Calculated properties

r2SCAN+rVV10 gives TiPdPtTe3Se3 [R3] (remark: doubtful: the cell and its end members may not have kept one structure) an excess enthalpy over a mechanical mixture of R3 Ti2PdTe3Se3 and R3 PdPt2Te3Se3 of 49.14 meV per atom.